Q: What does DFT-r2SCAN give for the TlAuSb (010) surface in Pna2_1?
A: The non-dissociative H2O adsorption energy with the r2SCAN functional is -0.41 eV.

Q: What does DFT-r2SCAN give for the Al4Au5Ir9Mn8 (001) surface in Amm2?
A: The non-dissociative H2O adsorption energy with the r2SCAN functional is -0.24 eV.

Task: estimate the DFT-r2SCAN result for the L12 IrMn3 (111) surface in Pm-3m.
Answer: non-dissociative H2O adsorption energy with the r2SCAN functional -0.46 eV

Q: What does DFT-r2SCAN give for the FeCu2S3 (001) surface in Cc?
A: The non-dissociative H2O adsorption energy with the r2SCAN functional is -0.31 eV.

Task: estimate the DFT-r2SCAN result for the Au4Nb2Ta7C6 (001) surface in P2/m.
Answer: non-dissociative H2O adsorption energy with the r2SCAN functional -0.29 eV

Task: estimate the DFT-r2SCAN result for the (001) surface of Ni2Cu49Ge6 in Cm.
Answer: non-dissociative H2O adsorption energy with the r2SCAN functional -0.58 eV

Q: What does DFT-r2SCAN give for the AlZnRh2 (110) surface in Fm-3m?
A: The non-dissociative H2O adsorption energy with the r2SCAN functional is -0.40 eV.

Q: What does DFT-r2SCAN give for the (0001) surface of Hf2Ti3Sn4N3 in R3m?
A: The non-dissociative H2O adsorption energy with the r2SCAN functional is -0.10 eV.